Simulation summary

formula & system & method & remark & energy relative to the antipolar Pbca film [meV per formula unit] \\
\hline
tetragonal (P42/nmc) ZrO2 with Mg on 6.25% of the cation sites and compensating vacancies on 3.12% of the O sites & clamped to the polar phase's (111) plane at -2% biaxial strain, in its own lowest orientation, one quasi-random Zr30Mg2O62 cell & r2SCAN+rVV10 & this method missed its lab check & -3.7 \\